Simulation summary

| compound | space group | system | method | result |
|---|---|---|---|---|
| Ba3SrSn2O6 | P-3m1 | - | r2SCAN meta-GGA | density 5.75 g/cm³; energy above competing phases 14 meV/atom; cohesive energy 5.09 eV/atom |
| cubic NaSrZrSbO6 | F-43m | - | the study of doping limits (r²SCAN, against HSE06's band edges) | p-type doping limit above the valence-band top 2.47 eV |
| Co25Ru4 | I-43m | dilute As solute | r2SCAN meta-GGA | heat of solution of As 0.32 eV; heat of solution of As at saturation 0.99 eV; change of volume by one atom of As 2.9 Å³ |
| Fe2CoAl | Immm | - | r2SCAN meta-GGA | bulk modulus 158 GPa |